Calculated properties

BEEF-vdW (Quantum ESPRESSO) predicts that O2 on Os(0001), with oxygen at 3/4 ML (remark: may be unconverged) has a work function before O2 arrives of 6.36 eV. BEEF-vdW (Quantum ESPRESSO) predicts that O2 on Zn(0001) capped with one atomic layer of Os at 3/4 ML O coverage (remark: may be unconverged) has a work function before O2 arrives of 6.41 eV. the mean of r2SCAN and BEEF-vdW gives O2 on Co(0001) precovered with 1/4 ML O (remark: may be unconverged) a work function before O2 arrives of 5.73 eV. BEEF-vdW (Quantum ESPRESSO) gives O2 on W(110) precovered with 3/4 ML O (remark: may be unconverged) a work function before O2 arrives of 6.18 eV.